First-principles data

Q: What does DFT (PBEsol) give for InGaTeS$_5$ (P1) (remark: doubtful: it relaxed to a cell whose proportions differ from the given one's by over 8%)?
A: The ⟨ε$_∞$⟩ is 7.077 and the directionally averaged long-wavelength refractive index is 2.660.

Task: estimate the DFT (PBEsol) result for CdHgZn$_2$S$_4$ (Cm) (uniaxially strained by -1.5% along [010]) (remark: doubtful).
Answer: ⟨ε$_∞$⟩ 7.042 and directionally averaged long-wavelength refractive index 2.654

Task: estimate the DFT-LDA result for ZnTe (F-43m) (+2.25% shear strain between [001] and [110]) (remark: doubtful).
Answer: ⟨ε$_∞$⟩ 9.170 and directionally averaged long-wavelength refractive index 3.028
When unstrained ZnTe (sphalerite, F-43m) is measured, the electronic permittivity is 7.28 and the refractive index is 2.71 (298 K, average between LO phonon and gap (n infinity)).

Q: What does r²SCAN+D3(BJ)-ATM give for Ba$_3$BrCl$_5$ (Amm2)?
A: The ⟨ε$_∞$⟩ is 3.152 and the directionally averaged long-wavelength refractive index is 1.775.

Q: What does DFT (r2SCAN) give for AgCuSc$_2$S$_4$ (I$\bar{4}$2m)?
A: The ⟨ε$_∞$⟩ is 6.753 and the directionally averaged long-wavelength refractive index is 2.599.

Q: What does DFT (PBEsol) give for Sr$_2$ZnTe$_2$F$_2$ (P$\bar{4}$m2) (+3.6% isotropic strain within the (100) plane) (remark: doubtful)?
A: The ⟨ε$_∞$⟩ is 5.810 and the directionally averaged long-wavelength refractive index is 2.410.

Task: estimate the DFT (r2SCAN) result for Ti$_3$Pt$_3$Ge$_2$C (I$\bar{4}$m2) (remark: doubtful).
Answer: ⟨ε$_∞$⟩ 18.84 and directionally averaged long-wavelength refractive index 4.340

Q: What does SOGGA give for Ca2In4S5O3 (Cm) (remark: doubtful)?
A: The ⟨ε$_∞$⟩ is 6.020 and the directionally averaged long-wavelength refractive index is 2.454.

Q: What does DFT (r2SCAN) give for Ba$_2$NF (R$\bar{3}$m) (+1.6% isotropic strain within the (0001) plane) (remark: doubtful)?
A: The ⟨ε$_∞$⟩ is 4.840 and the directionally averaged long-wavelength refractive index is 2.200.

Task: estimate the AM05 result for ScAlO3 (R3c).
Answer: ⟨ε$_∞$⟩ 4.228, directionally averaged long-wavelength refractive index 2.056 and n$_e$ − n$_o$ -0.063

Q: What does r²SCAN+D3(BJ)-ATM give for SrGeN2O8 (C2/m)?
A: The ⟨ε$_∞$⟩ is 3.303 and the directionally averaged long-wavelength refractive index is 1.817.

Task: estimate the SG4 result for LiZn$_2$ScSe$_4$ (I$\bar{4}$2m) (external pressure of 1 GPa).
Answer: ⟨ε$_∞$⟩ 6.423, directionally averaged long-wavelength refractive index 2.534 and n$_e$ − n$_o$ 0.070

Q: What does DFT-LDA give for MgIn$_2$SiO$_6$ (R$\bar{3}$)?
A: The ⟨ε$_∞$⟩ is 4.339, the directionally averaged long-wavelength refractive index is 2.083 and the n$_e$ − n$_o$ is -0.060.

Q: What does DFT (PBEsol) give for KLi$_2$SbS$_4$ (I$\bar{4}$2m)?
A: The ⟨ε$_∞$⟩ is 4.720, the directionally averaged long-wavelength refractive index is 2.172 and the n$_e$ − n$_o$ is -0.010.

Q: What does DFT (PBEsol) give for Sr$_4$PbTe$_3$Se$_2$ (Cm)?
A: The ⟨ε$_∞$⟩ is 7.809 and the directionally averaged long-wavelength refractive index is 2.795.

Q: What does DFT (PBEsol) give for Li$_3$NbO$_4$ (I4/mmm) (+1.5% isotropic strain within the (110) plane) (remark: doubtful)?
A: The ⟨ε$_∞$⟩ is 4.899 and the directionally averaged long-wavelength refractive index is 2.213.

Q: What does PBEsol+D3(BJ) give for Sr$_2$AuO$_2$Br (R$\bar{3}$m)?
A: The ⟨ε$_∞$⟩ is 3.937, the directionally averaged long-wavelength refractive index is 1.984 and the n$_e$ − n$_o$ is 0.003.

Task: estimate the DFT (PBEsol) result for Lu$_2$TaNbO$_8$ (I$\bar{4}$).
Answer: ⟨ε$_∞$⟩ 4.921, directionally averaged long-wavelength refractive index 2.218 and n$_e$ − n$_o$ -0.068

Task: estimate the DFT (PBEsol) result for Cs$_2$Hg$_2$Br$_2$I$_3$Cl (Pm).
Answer: ⟨ε$_∞$⟩ 3.808 and directionally averaged long-wavelength refractive index 1.952

Q: What does r²SCAN+D3(BJ) give for CsRb$_4$F$_5$ (C2/m)?
A: The ⟨ε$_∞$⟩ is 2.095 and the directionally averaged long-wavelength refractive index is 1.447.

Q: What does DFT (PBEsol) give for ScAgSe$_2$ (C2/m) (remark: doubtful)?
A: The ⟨ε$_∞$⟩ is 10.67 and the directionally averaged long-wavelength refractive index is 3.266.

Q: What does DFT (PBEsol) give for AuAsO$_2$ (P2$_1$/m) (+1.6% isotropic strain within the (001) plane)?
A: The ⟨ε$_∞$⟩ is 7.984 and the directionally averaged long-wavelength refractive index is 2.825.

Task: estimate the DFT (r2SCAN) result for Mg3CdZn2Se6 (P1).
Answer: ⟨ε$_∞$⟩ 5.197 and directionally averaged long-wavelength refractive index 2.280

Task: estimate the DFT (PBEsol) result for MgGa2Se4 (I-4).
Answer: ⟨ε$_∞$⟩ 6.852 and directionally averaged long-wavelength refractive index 2.618

Q: What does DFT (r2SCAN) give for BaSrPBr (R3m)?
A: The ⟨ε$_∞$⟩ is 4.981 and the directionally averaged long-wavelength refractive index is 2.232.

Task: estimate the DFT (PBEsol) result for Ca$_3$Al$_2$Te$_6$ (R3) (-1% isotropic strain within the (0001) plane) (remark: doubtful).
Answer: ⟨ε$_∞$⟩ 7.369 and directionally averaged long-wavelength refractive index 2.715

Q: What does DFT (PBEsol) give for Mg$_3$Hf$_2$TiIr$_3$Al$_3$ (Imm2) (-0.75% isotropic strain within the (001) plane) (remark: doubtful)?
A: The ⟨ε$_∞$⟩ is 19.16 and the directionally averaged long-wavelength refractive index is 4.377.

Q: What does DFT (r2SCAN) give for MgHfO$_3$ (Cmcm)?
A: The ⟨ε$_∞$⟩ is 3.989 and the directionally averaged long-wavelength refractive index is 1.997.

Task: estimate the DFT (PBEsol) result for Sc$_4$S$_4$TeSe (C2/m) (remark: doubtful).
Answer: ⟨ε$_∞$⟩ 10.05 and directionally averaged long-wavelength refractive index 3.171

Task: estimate the r²SCAN+D3(BJ)-ATM result for K2Po (I4/mmm).
Answer: ⟨ε$_∞$⟩ 3.588, directionally averaged long-wavelength refractive index 1.894 and n$_e$ − n$_o$ 0.000

Q: What does DFT (PBEsol) give for MoW$_2$N$_6$ (C222) (remark: doubtful)?
A: The ⟨ε$_∞$⟩ is 12.02 and the directionally averaged long-wavelength refractive index is 3.467.

Task: estimate the r²SCAN+D3(BJ) result for Mg2HgZnTe4 (Pmm2) (+1.6% biaxial strain in the (100) plane) (remark: doubtful).
Answer: ⟨ε$_∞$⟩ 7.073 and directionally averaged long-wavelength refractive index 2.659